orthorhombic hafnium zirconium nitride HfZr₃N₄ in Cmmm, no. 65
functional: r2SCAN
D(E) averaged from about 0.2 eV below to about 0.2 eV above E_F: 0.321 states/eV per atom

tetragonal rubidium copper oxide RbCuO in I4/mmm, no. 139, started as I-4m2
functional: SCAN
remark: doubtful: it includes the strain energy of another functional's geometry
E_form: -1.10 eV/atom